Calculated properties

Compound  Symmetry  System  Theory  Remark  Result
WAl5  P6322, No. 182  Mg atom occupying a W lattice site, 1 in 8  HSE12s  -  electronic density of states near the Fermi level (within about 0.4 eV) 0.221 states/eV per atom
Mo3PtSe3STe4  Cm, No. 8  -  HSE06  -  electronic density of states near the Fermi level (within about 0.4 eV) 0.193 states/eV per atom
TiPtS4  P-3m1  Fe substituting for Ti, 1 in 4  SCAN  -  electronic density of states near the Fermi level (within about 0.4 eV) 0.262 states/eV per atom; spin polarization near the Fermi level -54.64 %; total magnetization of the cell 1.742 Bohr magnetons; maximum local spin moment 1.624 Bohr magnetons
CaPtAs  P-6m2, No. 187  -  HSE06  doubtful  electronic density of states near the Fermi level (within about 0.4 eV) 0.323 states/eV per atom
La6Al2O  Fm-3m, No. 225  neutral Al vacancy, 36-atom cell  r2SCAN+SOC  -  electronic density of states near the Fermi level (within about 0.4 eV) 1.072 states/eV per atom
YFeAl4  Pmma, No. 51  -  HSE06  -  electronic density of states near the Fermi level (within about 0.4 eV) 0.371 states/eV per atom
Hf3Ta2S6Se4  Cm, No. 8  -  vdW-DF-C09  -  electronic density of states near the Fermi level (within about 0.4 eV) 0.329 states/eV per atom
MgYSc2Cu4  R-3m  neutral Y-on-Mg antisite, 32-atom cell  optPBE-vdW  -  electronic density of states near the Fermi level (within about 0.4 eV) 0.714 states/eV per atom
ScCo4Al3  P4/mmm, No. 123  neutral Sc vacancy, 32-atom cell  HSE06  -  electronic density of states near the Fermi level (within about 0.4 eV) 0.162 states/eV per atom
Fe2Si  P-3m1  Bi substituting for Si, 1 in 12  HSE06  -  electronic density of states near the Fermi level (within about 0.4 eV) 0.366 states/eV per atom; spin polarization near the Fermi level -47.10 %; total magnetization of the cell 57.35 Bohr magnetons; maximum local spin moment 3.050 Bohr magnetons
ZrPtGa  P-62m, No. 189  -  HSE06  -  electronic density of states near the Fermi level (within about 0.4 eV) 0.191 states/eV per atom
Ni2AuCuSn4  P-3m1  Bi substituting for Sn (next to 3 Cu and 3 Ni), 1 in 16  GGA-PBEsol  -  electronic density of states near the Fermi level (within about 0.4 eV) 0.444 states/eV per atom
hexagonal ditantalum nitride  P-31m, No. 162  Br atom occupying a N lattice site (site 1 of 2), 1 in 9  r2SCAN+SOC  -  electronic density of states near the Fermi level (within about 0.4 eV) 0.482 states/eV per atom
Nb2VMo  F-43m, No. 216  -  HSE06  -  electronic density of states near the Fermi level (within about 0.4 eV) 0.940 states/eV per atom
Fe3Pt4PdNi4  Pm, No. 6  neutral Pt-on-Ni antisite defect (next to 4 Fe, 2 Ni, 2 Pd and 4 Pt), 24-atom cell  HSE12s  doubtful: the cells may be in different spin or electronic states, so their differences needn't come from the stated change  electronic density of states near the Fermi level (within about 0.4 eV) 0.253 states/eV per atom; spin polarization near the Fermi level -25.40 %; total magnetization of the cell 32.99 Bohr magnetons; maximum local spin moment 3.831 Bohr magnetons
Ti8C3N4  C2/m  -  LDA  -  electronic density of states near the Fermi level (within about 0.4 eV) 0.348 states/eV per atom
NbV5Mo2  I4/mmm  neutral Nb vacancy, 32-atom cell  r2SCAN+SOC  -  electronic density of states near the Fermi level (within about 0.4 eV) 1.263 states/eV per atom
Nb3Al5  P4/mmm, No. 123  -  HSE06  -  electronic density of states near the Fermi level (within about 0.4 eV) 0.344 states/eV per atom
V3W  P4/mmm  -  r2SCAN+SOC  -  electronic density of states near the Fermi level (within about 0.4 eV) 1.303 states/eV per atom
Sc2Se  P63/mmc, No. 194  Ta atom occupying a Sc lattice site, 1 in 16  GGA-PBEsol  -  electronic density of states near the Fermi level (within about 0.4 eV) 1.182 states/eV per atom
Ca3CuIn3Si2  P31m, No. 157  neutral Si vacancy, 27-atom cell  r2SCAN+D3(BJ)  -  electronic density of states near the Fermi level (within about 0.4 eV) 0.259 states/eV per atom
ordered Ba0.5Sr0.5Al2  F-43m, No. 216  neutral Ba vacancy, 24-atom cell  vdW-DF2  -  electronic density of states near the Fermi level (within about 0.4 eV) 0.577 states/eV per atom
ZrPt3Se5Te3  P3m1, No. 156  -  rVV10  -  electronic density of states near the Fermi level (within about 0.4 eV) 0.388 states/eV per atom
Fe2Pd9Ni  P4/mmm, No. 123  neutral Fe vacancy, 48-atom cell  GGA-PBEsol  -  electronic density of states near the Fermi level (within about 0.4 eV) 1.155 states/eV per atom; spin polarization near the Fermi level -35.09 %; maximum local spin moment 3.297 Bohr magnetons